Computed values

CuIn$_2$GaO$_5$ (space group P-6m2) was studied in r2SCAN, where its density equals 6.55 g/cm³ and its cohesive energy equals 4.54 eV/atom.

SnS$_3$ (space group P-42$_1$m) was studied in r²SCAN+rVV10, where its density equals 4.22 g/cm³, its energy above competing phases equals 309 meV/atom and its cohesive energy equals 3.26 eV/atom.

Within r2SCAN, Zn$_2$W$_3$O$_8$ (space group R3m) (no spin) is found to have a density of 9.02 g/cm³ and a cohesive energy of 5.68 eV/atom.

Ge$_2$SiS$_6$ (space group Fdd2) was studied in r²SCAN+rVV10, where its density equals 2.96 g/cm³, its energy above competing phases equals 0 meV/atom and its cohesive energy equals 4.01 eV/atom.

Within r2SCAN, In$_2$RuO$_5$ (space group Pnma) is found to have a density of 7.08 g/cm³, an energy above competing phases of 106 meV/atom and a cohesive energy of 4.66 eV/atom.

Cu$_2$Mo$_2$S$_5$ (space group C2/m) was studied in r²SCAN+rVV10, where its density equals 5.33 g/cm³, its energy above competing phases equals 295 meV/atom, its cohesive energy equals 4.40 eV/atom and its states at Fermi level equals 0.41 per eV per atom.

Within r²SCAN+U, Mn$_3$Si$_2$O$_{10}$ (space group Pnnm) is found to have a density of 4.88 g/cm³ and an energy above competing phases of 81 meV/atom.

Within r²SCAN+U, MnInO$_2$(BO$_3$) (space group P-1) is found to have a density of 5.37 g/cm³, an energy above competing phases of 58 meV/atom and a states at Fermi level of 0.26 per eV per atom.

zvyagintsevite (Pd$_3$Pb) was studied in PBEsol, where its density equals 13.29 g/cm³ and its states at Fermi level equals 0.20 per eV per atom. As measured, Pd3Pb (Pm-3m) has a density of 13.32 g/cm³ (zvyagintsevite).

Within r²SCAN+rVV10, MnSi$_2$Bi (space group P4/nmm) is found to have a density of 7.33 g/cm³, an energy above competing phases of 176 meV/atom, a cohesive energy of 3.94 eV/atom and a states at Fermi level of 0.32 per eV per atom.

copper titanate (CuTiO$_3$) (space group Cc) was studied in r²SCAN+U, where its density equals 5.14 g/cm³ and its energy above competing phases equals 76 meV/atom.

Within r2SCAN, 2H-chromium disulfide is found to have a density of 3.59 g/cm³, an energy above competing phases of 190 meV/atom and a cohesive energy of 3.80 eV/atom.